## PtCuAl4 [I422]
EAM (force field) results
atomic volume: 16 Å^3/atom

## FePd [P63/mmc], (10-10) surface, 7.0 Å film
r2SCAN+rVV10 results
density of electronic states g(E) within roughly 0.2 eV on either side of the Fermi level: 0.740 states/eV per atom
spin polarization P close to the Fermi level: -64.98 %
highest spin moment of any atom: 3.192 Bohr magnetons

## ordered Ta0.5Nb0.5VO5 [#6]
DFT-r2SCAN results
enthalpy of mixing ΔH_mix from the Pm end members Ta3NbO10 and NbV3O10: 15.06 meV atom⁻¹

## In2AlN2P [#8]
SevenNet-0+D3(BJ) (machine-learned potential) results
incompressibility: 95 GPa